DFT results

ωB97M-V//ωB97X-D3(BJ) gives gaseous BMe2(SiMe3) (name: dimethyl(trimethylsilyl)borane) (remark: more diffuse functions might bind the anion more; the ion is at best metastable) a proportion of B 2p character in the extra electron's orbital in the optimised anion structure of 64 %, a proportion of H 1s character in the extra electron's orbital in the optimised anion structure of 13 %, a proportion of Si 3p character in the extra electron's orbital in the optimised anion structure of 7 %, a proportion of C 2p character in the extra electron's orbital in the optimised anion structure of 4 %, a residual weight of the relaxed anion's extra-electron orbital after projecting out the occupied free-atom shells of 8 % and a r.m.s. radius of the attached electron's orbital in the geometry-optimised anion of 2.1 Å.